DFT results

tetragonal Au3BiS4 in I-42m, tetragonal
functional: MS1
volume per atom: 24.1 Å^3/atom

orthorhombic SnGeSi4 in Imm2, orthorhombic
functional: PET-OMat-S (machine-learned potential)
bulk elastic modulus: 70 GPa